| formula | symmetry | system | theory | density of states within about 0.4 eV of the Fermi level [states/eV per atom] | spin polarisation near the Fermi level [%] | net spin moment of the cell [μB] | largest spin moment on one atom [μB] |
|---|---|---|---|---|---|---|---|
| Ba2MnZn2As2O2 | I4/mmm | neutral antisite Ba on the Mn sublattice, 36 atoms/cell | HSE | 0.095 | -4.51 | 14.03 | 3.871 |